V_O–2H complex near the interface of m-HfO2(001) on a-SiO2, within non-crystalline SiO2, 6.2 Å from interface no. 1 by DFT (r2SCAN) (remark: one site in one model; shallow levels aren't counted; the passivant doesn't stay bonded at the defect; includes a wider rearrangement of the stack) => favoured charge state with the Fermi level at the valence band edge of monoclinic HfO2 4 e, stable charge with the Fermi level at the CBM of monoclinic HfO2 0.00 e